Computed values

formula & space group & functional & bulk modulus [GPa] & measured \\
\hline
beta-mercuric sulfide & F$\bar{4}$3m & Stillinger-Weber (force field) & 69 & HgS (cinnabar, P3121): bulk modulus 19.4 GPa (diamond-anvil powder XRD) \\